Simulation summary

| Formula | Case | Theory | Remark | Average bond length between As in the second atomic layer and its host neighbors [Å] | Mean host–As bond length for substitutional As in the fourth atomic layer under a dimer row [Å] | Mean As–host bond length at a layer-9 site [Å] |
|---|---|---|---|---|---|---|
| clean diamond(001)-(2×1) surface | neutral As atom on C's site, 1.01 nm² cell | r2SCAN+rVV10 | a carrier lies partly on the slab's underside; its electronic state is in doubt; the reference's carrier lies at the surface, so it depends on that one's depth | 1.84 | 1.75 | 1.76 |